First-principles data

A neutral Sb vacancy in Br3Ca3Sb (Pm-3m) (28-atom cell, μ_i = μ_i(pure element)) was studied in HSE06 (remark: doubtful: it includes the strain energy of another functional's geometry), where its formation energy equals 4.32 eV. Neutral Ag on the Al site (site 1 of 2) in TiAgAl2 intermetallic (I-4m2) (36-atom cell, μ_i = μ_i(pure element)) was studied in MACE-MPA-0 (machine-learned potential), where its formation energy equals 1.06 eV.